HfZrN₂ (P6̄m2, hexagonal)
functional: DFT (PBEsol)
remark: doubtful
mean Fermi speed: 4.799 10⁵ m/s

WAgCu, (100) film, about 11 Å thick, with Au for the outermost Ag
functional: DFT (PBEsol)
electron work function: 4.70 eV

CaPS₃ (R3̄, rhombohedral), neutral interstitial Ca, 40 atoms per supercell
functional: TM
remark: doubtful: the moment doesn't fit the electron count, so bands are partly filled on this k-mesh
net magnetic moment of the simulation cell (spin only): 0.921 Bohr magnetons
largest atomic spin magnetic moment: 0.020 Bohr magnetons

beta-Nb2C (P-31m), As substituting for Nb, 1 in 18
functional: r²SCAN+SOC
electronic density of states near the Fermi level (within about 0.4 eV): 0.426 states/eV per atom